Ir (space group Fm-3m), cleavage through a sheet of Cd on Ir sites in the (111) plane, 3.91 Cd per nm² or 1 per 4 primitive cells of the plane, neutral cell, cut between atomic planes 2.22 Å apart by RPBE on rescaled r²SCAN geometries (remark: the same calculation in r2SCAN missed its lab check) -> change in the relaxed work of separation per Cd atom (its segregation energy from the crystal to the new surface, negative if it embrittles) -1.53 eV, relative change in the relaxed work of separation (from the pure crystal's) -22.6 %